{"formula": "α-quartz SiO2(10-10) with 7.6 vicinal silanols per nm²", "case": "band of the Si-O stretch of OH bonded to Si (mixed with the motion of the slab's own bonds; the lower in wavenumber of 2 such; 5 modes per cell), A_cell = 1.3 nm²", "xc": "r2SCAN+rVV10", "⟨d⟩ of the stretching bonds [Å]": 1.634, "Cartesian interatomic force constant along the bond [eV/Å²]": 25.1, "fraction of the band's vibrational character from the assigned motion [%]": 74}
{"formula": "H-saturated Si(100)-2×1 (two H per dimer, one on each Si)", "case": "band of the Si-H stretch of SiH bonded to three Si (2 modes per cell) at the reacting site before the step Si-H* + HfCp(NMe2)3 → Si-Hf(C5H5)(NMe2)2* + HNMe2, A_cell = 1.2 nm²", "xc": "rev-vdW-DF2", "⟨d⟩ of the stretching bonds [Å]": 1.505}